Computed values

At the HSE03 level, the (100) surface plane of Ag2CuPS4 (I-4, #82) (11.1 Å film) shows an electron affinity of 3.79 eV.
At the DFT (r2SCAN) level, the (010) surface of HfNb2MoC4 (C2/m) (6.3 Å film) shows a work function of 3.86 eV.